r²SCAN gives Sc2MoGa5 in I4mm a formation energy of -0.44 eV/atom. PET-OMAD-S (machine-learned potential) predicts that Cd3HgSe4 in Pmc21 has a formation energy of -0.47 eV/atom. GGA-PBEsol predicts that RhNiCu4 in P4/mmm has a formation energy of 0.05 eV/atom. vdW-DF-C09 gives Au4GeSb3 in Pm-3m (remark: doubtful: it includes the strain energy of another functional's geometry) a formation energy of 0.16 eV/atom. mBEEF gives PuRu in Pm-3m (remark: doubtful: it includes the strain energy of another functional's geometry) a formation energy of -0.31 eV/atom. HSE predicts that BiF2Cl in Cmcm has a formation energy of -1.94 eV/atom. r2SCAN+D3(BJ) predicts that Hf4Te3SeH4I4 in R3m has a formation energy of -1.01 eV/atom. HSE06+D3(BJ) gives a two-dimensional (2D) nanosheet of BiSb5Se6Te3 in Cm (1-layer) (remark: doubtful: it includes the strain energy of another functional's geometry) a formation energy of -0.10 eV/atom. r²SCAN gives Li3MnPt4Sn4 in P-43m (remark: not the ground state) a formation energy of -0.58 eV/atom. HSE gives Co2NiPtB4 in Cm a formation energy of -0.05 eV/atom. HSE gives BaMgPt2In in I-4m2 a formation energy of -0.83 eV/atom. r²SCAN predicts that TiIrZnGa in F-43m has a formation energy of -0.57 eV/atom. r2SCAN+rVV10 gives Li2HfBr6 in P-31m (remark: doubtful: it includes the strain energy of another functional's geometry) a formation energy of -1.89 eV/atom. GGA-PBEsol gives Zn2CdHg4STe6 in Cm a formation energy of -0.27 eV/atom. GGA-PBEsol gives W4CoCuAl10 in P4/mmm a formation energy of -0.11 eV/atom. HSE gives LiSb3O4Cl2 in Amm2 a formation energy of -1.35 eV/atom. WC predicts that RhGe4 in P3121 (remark: doubtful: it includes the strain energy of another functional's geometry) has a formation energy of -0.22 eV/atom. GGA-PBEsol gives BaCaMg4Au6 in I4/mmm a formation energy of -0.57 eV/atom. GGA-PBEsol predicts that Hf6CN5 in C2/m has a formation energy of -1.82 eV/atom. GGA-PBEsol predicts that SrGa4O7 in C2/c has a formation energy of -2.14 eV/atom. SCAN gives Al2Ge2O7 in C2/c (remark: doubtful: it includes the strain energy of another functional's geometry) a formation energy of -2.54 eV/atom. r²SCAN predicts that HfNi2B2 in I4/mmm has a formation energy of -0.68 eV/atom. vdW-DF3-opt1 gives CsSnFBr2 in P21/m (remark: doubtful: it includes the strain energy of another functional's geometry) a formation energy of -1.90 eV/atom. HSE gives RaWF6 in R-3m (remark: doubtful: it includes the strain energy of another functional's geometry) a formation energy of -2.97 eV/atom. LDA gives Ba2HfOS3 in Immm (remark: doubtful: it includes the strain energy of another functional's geometry) a formation energy of -2.47 eV/atom. MACE-MPA-0 (machine-learned potential) gives Mg2NiTe3 in P6322 (remark: not the ground state) a formation energy of -0.46 eV/atom. optB88-vdW gives TaW4Mo in P21/m (remark: doubtful: it includes the strain energy of another functional's geometry) a formation energy of -0.08 eV/atom. LAK gives Sc3RhGaAl2SnGe in Pm (remark: doubtful: it includes the strain energy of another functional's geometry) a formation energy of -0.72 eV/atom. r²SCAN predicts that La4SiAs2Se in P2/m has a formation energy of -1.70 eV/atom. GGA-PBEsol gives MgCu2SnTe4 in P-42m a formation energy of -0.26 eV/atom. HSE gives a two-dimensional (2D) nanosheet of MnSnSe4 in P2/m (1-layer) (remark: doubtful: it includes the strain energy of another functional's geometry) a formation energy of -0.42 eV/atom. GGA-PBEsol gives HfFe2Ge in Fm-3m a formation energy of -0.43 eV/atom.